Simulation summary

Formula & Space group & System & Method & Remark & Result \\
\hline
MnGa & R-3m & Mo substituting for Mn (site 1 of 3), 1 in 13 & r2SCAN & doubtful & density of states within about 0.4 eV of the Fermi level 0.589 states/eV per atom; spin polarisation near the Fermi level -31.84 %; net spin moment of the cell 36.14 μB; largest spin moment on one atom 3.367 μB \\
monoclinic Nb₆Mo₅Al & #12 & - & LDA & - & density of states within about 0.4 eV of the Fermi level 0.664 states/eV per atom \\
hexagonal Pd₃Au₂In₃ & #193 & Pt incorporated on the Au sublattice, 1/8 substitution & r2SCAN & - & density of states within about 0.4 eV of the Fermi level 0.411 states/eV per atom \\
trigonal ordered Ge₁.₇₅Si₀.₂₅C & #156 & neutral C monovacancy (site 4 of 4), cell size N_atoms = 36 & HSE06 & - & density of states within about 0.4 eV of the Fermi level 0.163 states/eV per atom \\
trigonal Nb₂W₂STe₇ & #156 & Cl incorporated on the S sublattice, 1/4 substitution & OFR2 & - & density of states within about 0.4 eV of the Fermi level 0.511 states/eV per atom \\
trigonal TaGe₂ & #153 & W incorporated on the Ta sublattice, 1/9 substitution & LDA & - & density of states within about 0.4 eV of the Fermi level 0.324 states/eV per atom \\
trigonal Nb₃Mo₃Al₂C₄ & #156 & neutral Al monovacancy (next to 6 Al and 6 Mo), cell size N_atoms = 48 & HSE06 & - & density of states within about 0.4 eV of the Fermi level 0.347 states/eV per atom \\
omega-WB₂ & - & - & N12 & - & density of states within about 0.4 eV of the Fermi level 0.284 states/eV per atom \\
ZrPd6Zn & P4/mmm & - & r2SCAN & - & density of states within about 0.4 eV of the Fermi level 0.577 states/eV per atom \\
trigonal Ti₂TaAlC₂ & #164 & N incorporated on the C sublattice (next to 3 Ta and 3 Ti), 1/16 substitution & r2SCAN+SOC & - & density of states within about 0.4 eV of the Fermi level 0.321 states/eV per atom \\
monoclinic Co₂Zr₃Si₄ & #12 & Hf incorporated on the Zr sublattice (13-fold site), 1/9 substitution & r2SCAN & - & density of states within about 0.4 eV of the Fermi level 0.561 states/eV per atom \\
BaPd2Ga & Pmmn & - & r2SCAN & - & density of states within about 0.4 eV of the Fermi level 0.361 states/eV per atom \\
monoclinic Ta₂W₂SSe₇ & #6 & - & r2SCAN & - & density of states within about 0.4 eV of the Fermi level 0.440 states/eV per atom \\
tetragonal Y₆Pd₄MgGa & #139 & - & HISS & - & density of states within about 0.4 eV of the Fermi level 0.481 states/eV per atom; highest zone-centre vibration of the computed cell 257.8 cm⁻¹; energy of mixing from Y3Pd2Mg and Y3Pd2Ga in the P4/mmm structure -1.86 meV/atom \\
tetragonal Hf₂Ir & #140 & Ag incorporated on the Ir sublattice, 12.5% Ag substitution & PBEsol & - & density of states within about 0.4 eV of the Fermi level 1.040 states/eV per atom \\
monoclinic MgGa₅ & #12 & - & PBEsol & - & density of states within about 0.4 eV of the Fermi level 0.364 states/eV per atom \\
orthorhombic ordered In₀.₇₅Ga₀.₂₅Te & #65 & Hg incorporated on the Ga sublattice, 1/4 substitution & r2SCAN & - & density of states within about 0.4 eV of the Fermi level 0.390 states/eV per atom \\
cubic Ba₂TiNbO₆ & #225 & - & vdW-DF3-opt1 & doubtful & density of states within about 0.4 eV of the Fermi level 0.200 states/eV per atom \\
hexagonal Hf₃Ta₂Ga₃ & #193 & Ge incorporated on the Ga sublattice, 1/12 substitution & HSE06 & - & density of states within about 0.4 eV of the Fermi level 0.324 states/eV per atom \\
TiRh3 & Pm-3m & Bi substituting for Ti, 1 in 8 & PBEsol & - & density of states within about 0.4 eV of the Fermi level 0.860 states/eV per atom \\
rhombohedral MgPd₅ & #155 & Ag incorporated on the Pd sublattice (next to 2 Mg and 10 Pd), 1/20 substitution & r2SCAN & - & density of states within about 0.4 eV of the Fermi level 1.109 states/eV per atom \\
hexagonal Hf₂RuAl₃ & #194 & - & BEEF-vdW & - & density of states within about 0.4 eV of the Fermi level 0.763 states/eV per atom \\
tetragonal Ti₃Pd₅ & #123 & Cd incorporated on the Pd sublattice (next to 2 Pd and 8 Ti), 1/20 substitution & r2SCAN & - & density of states within about 0.4 eV of the Fermi level 0.683 states/eV per atom \\
trigonal Au₃Cu₅Sn₈ & #156 & - & BEEF-vdW & - & density of states within about 0.4 eV of the Fermi level 0.352 states/eV per atom \\
rhombohedral Ti₄Co₇Ge₃Si₃ & #160 & Ni incorporated on the Co sublattice (12-fold site), 1/14 substitution & LDA & - & density of states within about 0.4 eV of the Fermi level 0.762 states/eV per atom \\
trigonal HfZrBiSb & #164 & - & PBEsol & - & density of states within about 0.4 eV of the Fermi level 0.384 states/eV per atom \\
orthorhombic Ta₃Mo₃Si₈ & #38 & - & LDA & - & density of states within about 0.4 eV of the Fermi level 0.326 states/eV per atom \\
L1₂-ordered Pt₃Ag & - & Li incorporated on the Pt sublattice, 16.7% Li substitution & WC & - & density of states within about 0.4 eV of the Fermi level 0.691 states/eV per atom \\
tetragonal Ti₂RuNi₂Al₅ & #123 & - & BEEF-vdW & - & density of states within about 0.4 eV of the Fermi level 0.618 states/eV per atom \\
orthorhombic In₂AlSb₃ & #36 & Ge incorporated on the Al sublattice, 1/4 substitution & PBEsol & - & density of states within about 0.4 eV of the Fermi level 0.361 states/eV per atom \\
rhombohedral Mg₂YPd₄Sn & #166 & neutral Y monovacancy, cell size N_atoms = 32 & PBEsol & - & density of states within about 0.4 eV of the Fermi level 0.385 states/eV per atom \\
Ba2Mg3Zn & R-3m & In substituting for Mg, 1 in 12 & r2SCAN+SOC & - & density of states within about 0.4 eV of the Fermi level 0.829 states/eV per atom \\